{"formula": "Ba3MoN4", "sg": "Pbca, no. 61", "xc": "r²SCAN", "DOS effective mass md* of the conduction band [m₀]": 1.6, "CB effective density of states at room temperature [cm^-3]": 5e+19, "CB1–CB2 separation [eV]": 0.00, "effective mass of a hole (m*h) [m₀]": 9.9, "mdh* [m₀]": 8.8, "valence-band effective DOS at room temperature [cm^-3]": 6.5e+20}
{"formula": "CuNbO3F", "sg": "P-1, no. 2", "xc": "r²SCAN", "DOS effective mass md* of the conduction band [m₀]": 10, "CB effective density of states at room temperature [cm^-3]": 8.4e+20, "energy difference from the first conduction band to the next with the same spin [eV]": 0.01, "effective mass of a hole (m*h) [m₀]": 13, "mdh* [m₀]": 11, "valence-band effective DOS at room temperature [cm^-3]": 9.3e+20}
{"formula": "LiCuPuSe3", "sg": "Cmcm, no. 63", "xc": "r²SCAN", "DOS effective mass md* of the conduction band [m₀]": 8.9, "CB effective density of states at room temperature [cm^-3]": 6.7e+20, "energy difference from the first conduction band to the next with the same spin [eV]": 0.00, "effective mass of a hole (m*h) [m₀]": 4.2, "mdh* [m₀]": 5.7, "valence-band effective DOS at room temperature [cm^-3]": 3.4e+20}
{"formula": "Ba2HIO6", "sg": "Cm, no. 8", "xc": "r²SCAN", "DOS effective mass md* of the conduction band [m₀]": 0.62, "CB effective density of states at room temperature [cm^-3]": 1.2e+19, "CB1–CB2 separation [eV]": 2.35, "effective mass of a hole (m*h) [m₀]": 4.9, "mdh* [m₀]": 5.2, "valence-band effective DOS at room temperature [cm^-3]": 3e+20}
{"formula": "Ba2Cu(PO4)2", "sg": "C2/m", "xc": "r²SCAN", "DOS effective mass md* of the conduction band [m₀]": 13, "CB effective density of states at room temperature [cm^-3]": 1.2e+21, "energy difference from the first conduction band to the next with the same spin [eV]": 2.69, "effective mass of a hole (m*h) [m₀]": 15, "mdh* [m₀]": 11, "valence-band effective DOS at room temperature [cm^-3]": 9.5e+20}
{"formula": "ZnAlMoO4", "sg": "Cmcm, no. 63", "xc": "r2SCAN+U", "DOS effective mass md* of the conduction band [m₀]": 0.39, "CB effective density of states at room temperature [cm^-3]": 6.1e+18, "energy difference from the first conduction band to the next with the same spin [eV]": 1.53, "effective mass of a hole (m*h) [m₀]": 4.3, "mdh* [m₀]": 4.7, "valence-band effective DOS at room temperature [cm^-3]": 2.5e+20}
{"formula": "Sr2YbAsCl3", "sg": "P4/mmm", "xc": "r2SCAN+rVV10", "DOS effective mass md* of the conduction band [m₀]": 0.89, "CB effective density of states at room temperature [cm^-3]": 2.1e+19, "CB1–CB2 separation [eV]": 0.00, "effective mass of a hole (m*h) [m₀]": 18, "mdh* [m₀]": 18, "valence-band effective DOS at room temperature [cm^-3]": 1.9e+21}
{"formula": "Na3Tm2ScTe6", "sg": "C2/m", "xc": "r2SCAN+rVV10", "DOS effective mass md* of the conduction band [m₀]": 1.5, "CB effective density of states at room temperature [cm^-3]": 4.4e+19, "CB1–CB2 separation [eV]": 0.20, "effective mass of a hole (m*h) [m₀]": 0.47, "mdh* [m₀]": 1.0, "valence-band effective DOS at room temperature [cm^-3]": 2.5e+19}
{"formula": "BaSr2Sc2O6", "sg": "I4/mmm, no. 139", "xc": "r²SCAN", "DOS effective mass md* of the conduction band [m₀]": 2.1, "CB effective density of states at room temperature [cm^-3]": 7.4e+19, "CB1–CB2 separation [eV]": 3.04, "effective mass of a hole (m*h) [m₀]": 1.5, "mdh* [m₀]": 2.7, "valence-band effective DOS at room temperature [cm^-3]": 1.1e+20}
{"formula": "Na6P4O10·4H2O", "sg": "P-1", "xc": "r²SCAN", "DOS effective mass md* of the conduction band [m₀]": 8.1, "CB effective density of states at room temperature [cm^-3]": 5.8e+20, "CB1–CB2 separation [eV]": 0.53, "effective mass of a hole (m*h) [m₀]": 6.4, "mdh* [m₀]": 10, "valence-band effective DOS at room temperature [cm^-3]": 8.1e+20}
{"formula": "Sr12Ti8O27", "sg": "P-1", "xc": "r2SCAN+U", "DOS effective mass md* of the conduction band [m₀]": 3.3, "CB effective density of states at room temperature [cm^-3]": 1.5e+20, "energy difference from the first conduction band to the next with the same spin [eV]": 0.07, "effective mass of a hole (m*h) [m₀]": 1.1, "mdh* [m₀]": 3.4, "valence-band effective DOS at room temperature [cm^-3]": 1.6e+20}
{"formula": "C14H8S2", "sg": "P21/c, no. 14", "xc": "r2SCAN+rVV10", "DOS effective mass md* of the conduction band [m₀]": 5.0, "CB effective density of states at room temperature [cm^-3]": 2.8e+20, "CB1–CB2 separation [eV]": 0.00, "effective mass of a hole (m*h) [m₀]": 7.1, "mdh* [m₀]": 8.3, "valence-band effective DOS at room temperature [cm^-3]": 6e+20}